a free-standing (101) film of 10 cation layers cut from rutile (P42/mnm) GeO2, bare; r2SCAN+rVV10 (remark: not checked against measurements); effective coordination number in cation layer 1 from the surface, averaged over both faces 4.1; effective coordination number in cation layer 2 from the surface, averaged over both faces 6.0; effective coordination number in cation layer 3 from the surface, averaged over both faces 6.0; effective coordination number in cation layer 4 from the surface, averaged over both faces 6.0; effective coordination number in cation layer 5 from the surface, averaged over both faces 6.0
a free-standing (100) film of 6 cation layers cut from antipolar orthorhombic (Pbca) Hf0.5Zr0.5O2, indexed on a 10.0 × 5.2 × 5.1 Å cell, Hf and Zr in alternate planes, with 1 × (O added as a peroxide) on each face per 27 Å² cell; r2SCAN+rVV10 (remark: not checked against measurements); effective coordination number in cation layer 1 from the surface, averaged over both faces 5.9; effective coordination number in cation layer 2 from the surface, averaged over both faces 6.1; effective coordination number in cation layer 3 from the surface, averaged over both faces 6.8
free-standing (0001) film of 4 cation layers cut from hexagonal (P-3m1) La2O3, indexed on a 3.9 × 3.9 × 6.1 Å cell, 2×2 cell, with 1 NH3 taken up on each face per 53 Å² cell; r2SCAN+rVV10 (remark: not checked against measurements); effective coordination number in cation layer 1 from the surface, averaged over both faces 5.1; effective coordination number in cation layer 2 from the surface, averaged over both faces 6.0
free-standing HfO2 slab (parent phase: polar orthorhombic Pca21, orientation: (101), cation layers: 8), polar axis c, with 3 HCl taken up on each face per 36 Å² cell; r2SCAN+rVV10 (remark: not checked against measurements; it may have no barrier to the lower form; only metastable); ECoN in cation layer 1 (numbered from the positive face of the polarization) 6.2; ECoN in cation layer 2 (numbered from the positive face of the polarization) 6.6; ECoN in cation layer 3 (numbered from the positive face of the polarization) 6.3; ECoN in cation layer 4 (numbered from the positive face of the polarization) 6.5; ECoN in cation layer 5 (numbered from the positive face of the polarization) 6.7; ECoN in cation layer 6 (numbered from the positive face of the polarization) 6.3
freestanding (0001)-oriented film of wurtzite GaN (P63mc, 6 cation layers thick), 2×2 cell, with 1 × (Cl⁻ added on the positive face and H⁺ added on the negative face) per 35 Å² cell; r2SCAN+rVV10 (remark: not checked against measurements; without spin, though a triplet is lower in r2SCAN+rVV10; it may have no barrier to the lower form; only metastable); ECoN in cation layer 1 (numbered from the positive face of the polarization) 3.2; ECoN in cation layer 2 (numbered from the positive face of the polarization) 3.9; ECoN in cation layer 3 (numbered from the positive face of the polarization) 3.9; ECoN in cation layer 4 (numbered from the positive face of the polarization) 3.9; ECoN in cation layer 5 (numbered from the positive face of the polarization) 3.9; ECoN in cation layer 6 (numbered from the positive face of the polarization) 3.8